DFT results

[r2SCAN+rVV10] a-SiO2 surface at a coverage of 4.1 OH/nm², band of the bend of OH bonded to Si (mixed with the Si-O stretch of OH bonded to Si; motion of the slab's own bonds; the lower in wavenumber of 2 such; one mode per cell) at the reacting site before the step O-H* + SiHCl3 → O-SiHCl2* + HCl, 1.5 nm² cell (remark: not checked against measurements; one small patch, and a learned potential made the glass; less sure, as it couples to atoms that were held): infrared intensity I_⊥ (per cell, field perpendicular to the surface plane) = 20 km/mol
[PBEsol] H/Si(100)-(2×1) at 1 ML coverage (one H on each dimerized Si), band of the bend of CH bonded to two C and Hf (mixed with the rock of CH3 bonded to N; the 3rd highest in wavenumber of 6 such; 2 modes per cell) at the reacting site after the step Si-H* + HfCp(NMe2)3 → Si-Hf(C5H5)(NMe2)2* + HNMe2, 1.2 nm² cell (remark: not checked against measurements; the product may have lower forms): infrared intensity I_⊥ (per cell, field perpendicular to the surface plane) = 0.6 km/mol
[r2SCAN+rVV10] (0001)-oriented β-Si3N4 with 6.0 NH2 and 6.0 NH surface species per nm², band of the rock of CH3 bonded to N (the highest in wavenumber of 3 such; 3 modes per cell) at the reacting site after the step N-H* + Hf(NMe2)4 → N-Hf(NMe2)3* + HNMe2, 1.5 nm² cell (remark: not checked against measurements; the product may have lower forms): infrared intensity I_⊥ (per cell, field perpendicular to the surface plane) = 14 km/mol
[rev-vdW-DF2] hydroxylated m-HfO2(-111) with 2.3 terminal and 2.3 bridging OH groups per nm², band of the bend of OH bonded to two Hf (the 3rd highest in wavenumber of 4 such; one mode per cell) at the reacting site after the step O-H* + SiMe3(NMe2) → O-SiMe3* + HNMe2, 1.3 nm² cell (remark: not checked against measurements; the product may have lower forms): infrared intensity I_⊥ (per cell, field perpendicular to the surface plane) = 2.3 km/mol
[rev-vdW-DF2] pristine Ru(0001) slab, band of the B-F stretch of F bonded to B (one mode per cell) at the reacting site before the step F* + BF2* → BF3 (earlier: BF3 dissociates at its bond to F), 1.0 nm² cell (remark: not checked against measurements): infrared intensity I_⊥ (per cell, field perpendicular to the surface plane) = 99 km/mol
[PBEsol] hydroxylated (0001) surface of α-Al2O3 at a bridging OH coverage of 15.3 nm⁻², band of the bend of OH bonded to two Al (the 3rd highest in wavenumber of 3 such; one mode per cell) at the reacting site before the step O-H* + SiMe2(NMe2)2 → O-SiMe2(NMe2)* + HNMe2, 1.4 nm² cell (remark: not checked against measurements; less sure, as it couples to atoms that were held; rough, from few k-points): per-cell infrared absorption intensity summed over x and y in the surface plane = 630 km/mol
[PBEsol] Ge(100)-(2×1), with one OH and one H on each dimer, and every OH on the same side of the row, band of the bend of OH bonded to Ge (the lower in wavenumber of 2 such; one mode per cell) at the reacting site after the step O-H* + HfCl4 → O-HfCl3* + HCl, 1.3 nm² cell (remark: not checked against measurements; the product may have lower forms): infrared intensity I_⊥ (per cell, field perpendicular to the surface plane) = 16 km/mol